DFT results

| Compound | Symmetry | Case | experimental value | Theory | Remark | Result |
|---|---|---|---|---|---|---|
| BaO6Ru2 | P-31m | - | - | r²SCAN | without LO-TO splitting | highest zone-center phonon 651 cm-1 |
| BiOS2Y | P4/nmm | - | - | r2SCAN+rVV10 | - | highest phonon frequency 594 cm-1; highest longitudinal phonon frequency at gamma 575 cm-1; mean phonon frequency 214 cm-1; Debye temperature of the mean phonon frequency 411 K; widest phonon gap 26 cm-1; zero point energy 39.8 meV/atom |
| BaGd2NiO5 | Immm | for T = 300 K | - | r2SCAN+U | - | lattice thermal conductivity 2.9 W/(m K); isotopically pure lattice thermal conductivity 2.9 W/(m K); lattice thermal conductivity in 100 nm grains 2.4 W/(m K); lattice thermal diffusivity 1.2 mm²/s; isochoric heat capacity 2.49 MJ/(m³ K); heat capacity weighted anharmonic linewidth percent of frequency 5.1 |
| beta-magnesium molybdate | - | - | - | r²SCAN | - | electron Frohlich coupling 5.00; electron polaron binding 379 meV; electron polaron mass 17 m_e; mean longitudinal polar phonon 71 meV |
| Y2Cu(SO4)2(TeO3)2 | P-1 | - | - | r²SCAN | - | isochoric specific heat at 298 K 0.471 J/(g K) |
| KZn2(BO3)Cl2 | R32 | - | - | r²SCAN | - | thermal expansion at 300 K (a) -1.8 ppm/K; thermal expansion at 300 K (b) -1.8 ppm/K; thermal expansion at 300 K (c) 35.0 ppm/K |
| Ni4Mo4O17(O2) | P1 | - | - | r2SCAN+U | - | energy above hull 79 meV/atom; density 3.76 g/cm³ |
| indium(I) tetrafluoroborate | Pnma | - | - | r²SCAN | - | highest mode slope 1.4 cm-1/GPa; highest mode Gruneisen parameter 0.02; bulk modulus 18 GPa |
| Ca2InOsO6 | P21/c | at 300 K | - | r²SCAN | - | frequency below which heat is carried (50%) 67 cm-1; frequency below which heat is carried (90%) 193 cm-1 |
| europium(II) molybdate | I41/a | - | - | r²SCAN | - | rms displacement along one axis at 0 K (Eu) 0.034 Å; rms displacement along one axis at 0 K (Mo) 0.035 Å; rms displacement along one axis at 0 K (O) 0.062 Å |
| S5Sm2U | Pnma | - | - | r²SCAN | - | rms displacement along one axis at 298 K (Sm) 0.084 Å; rms displacement along one axis at 298 K (U) 0.077 Å; rms displacement along one axis at 298 K (S) 0.087 Å |
| AsBeLi | P4/nmm | electrons in the conduction band | - | r2SCAN+SOC | - | Seebeck coefficient at 600 K (doping 1e+18 per cm³) -504 μV/K; Seebeck coefficient at 600 K (doping 1e+19 per cm³) -310 μV/K; Seebeck coefficient at 600 K (doping 1e+20 per cm³) -150 μV/K; Seebeck coefficient at 600 K (doping 1e+21 per cm³) -113 μV/K |
| K2FeCl5·H2O | Pnma | - | refractive index 1.75 (erythrosiderite, at 589 nm, single tabulated value) | r2SCAN+U and HSE06 | - | electronic permittivity 2.82; ionic permittivity 4.27; refractive index 1.68; birefringence 0.070; reflectance below the gap 0.064; electronic polarisability 21.2 Å³ per formula unit |
| Mg5CdS6 | C2/m | holes | - | r2SCAN+SOC | - | Seebeck coefficient at 600 K (doping 1e+18 per cm³) 640 μV/K; Seebeck coefficient at 600 K (doping 1e+19 per cm³) 444 μV/K; Seebeck coefficient at 600 K (doping 1e+20 per cm³) 266 μV/K; Seebeck coefficient at 600 K (doping 1e+21 per cm³) 148 μV/K |
| MgGa2Se4 | I-4 | at 300 K | - | r2SCAN+rVV10 | - | lattice thermal conductivity within one 100 nm grain (a) 3.1 W/(m K); lattice thermal conductivity within one 100 nm grain (b) 3.1 W/(m K); lattice thermal conductivity within one 100 nm grain (c) 4.7 W/(m K) |
| BaBi2Se4 | Cmcm | - | - | r2SCAN+SOC | The undoped crystal's own electrons and holes change the coefficient by 10 μV/K or more up to 10¹⁸ per cm³ at 300 K, up to 10¹⁹ at 600 K and up to 10²⁰ at 900 K, and the second set's often at heavier doping and lower temperature too. Those values, of which some even have their sign reversed, hang on the gap, and on giving electrons and holes the same relaxation time. r2SCAN usually makes a gap too narrow. HSE06 gives these bands a gap of 0.38 eV | undoped conductivity over relaxation time (a, 300 K) 0.011 ×10¹⁸ per Ω m s; undoped conductivity over relaxation time (a, 600 K) 0.50 ×10¹⁸ per Ω m s; undoped conductivity over relaxation time (a, 900 K) 2.2 ×10¹⁸ per Ω m s; undoped conductivity over relaxation time (b, 300 K) 0.0064 ×10¹⁸ per Ω m s; undoped conductivity over relaxation time (b, 600 K) 0.27 ×10¹⁸ per Ω m s; undoped conductivity over relaxation time (b, 900 K) 1.1 ×10¹⁸ per Ω m s |